Calculated properties

Calculations on Zn5HgSe6 [#6] (+2% biaxial strain in the (001) plane) with r2SCAN yield a cell volume per atom of 24.4 Å^3/atom.
Calculations on Ti2CGe MAX phase (-2.25% uniaxial strain along [0001], other dimensions held) with LAK (remark: doubtful) yield a density of states at the Fermi level of 0.350 states/eV per atom.